DFT results

[rev-vdW-DF2] GeSb4S7 in #164: calculated smallest direct gap = 0.311 eV
[PBEsol] ZnHgSSe in #156, under biaxial strain of -3% in the (10-10) plane: lowest optical-branch frequency at the BZ center (negative for an imaginary mode) = 29.73 1/cm
[r2SCAN-L] Ta5C6 in #65, in the Ta5B6 lattice: DOS within ~0.4 eV of EF = 0.336 states/eV per atom
[GFN1-xTB (tight binding)] InAlPAs in #156, +1.5% uniaxial deformation along [1-100]: average volume per atom = 24 Å³ per atom
[HSE06] PdAl2 in #225, at 4 GPa: average volume per atom = 17 Å³ per atom
[MACE-MPA-0 (machine-learned potential)] Cd2SnSe3 in #164 (remark: without LO-TO splitting): highest phonon wavenumber at q = 0 (without LO–TO splitting) = 153 1/cm
[SevenNet-l3i5 (machine-learned potential)] Fe2Co2Ni in #160: average volume per atom = 11 Å³ per atom
[PBEsol] Co9B2Ge4 in #121, +3% uniaxial deformation along [001]: DOS within ~0.4 eV of EF = 0.860 states/eV per atom, spin polarization near the Fermi level = -22.72 %, largest atomic spin magnetic moment = 0.587 Bohr magnetons, strain energy = 5.820 meV atom⁻¹, axial stress under uniaxial loading (tensile positive) = 6.406 GPa